HSE06+D3 gives C8H12N4 (P-1) (-2.4% uniaxial strain along [001]) a longest distance from C to its first shell of neighbours of 1.528 Å.
CAM-B3LYP gives Cd4Hg2SeSTe4 (C222) (-0.5% biaxial strain in the (001) plane) a calculated band gap of 3.14 eV.
PBEsol gives Co3Pd2Pt3 (P3m1) a volume of 13.5 Å³/atom.
PBEsol predicts that ScMnGe (P-62m) has a transverse speed of sound in a polycrystal of 3.558 km/s and an elastic Debye temperature of 468.8 K.